Calculated properties

InGaZnO4 in P2/m, Ir on Ga's site, Ga and Zn ordered in rows, charge +1, spin 1/2, about Cs symmetry
functional: r²SCAN on HSE06 geometries
integrated spin density summed over all Ga sites: 0.03 electrons
integrated spin density summed over all In sites: 0.00 electrons
integrated spin density summed over all Ir sites: 0.62 electrons
integrated spin density summed over all O sites: 0.34 electrons
integrated spin density summed over all Zn sites: 0.02 electrons

wurtzite GaN, Na on the Ga site, charge state 0, S = 1, approximately Cs symmetry
functional: PBEsol on HSE06 geometries
integrated spin density summed over all Ga sites: 0.00 electrons
integrated spin density summed over all N sites: 1.96 electrons
integrated spin density summed over all Na sites: 0.04 electrons